Task: estimate the r²SCAN result for α-cerium(III) sulfide (Pnma).
Answer: states at the Fermi level 0.19 per eV per atom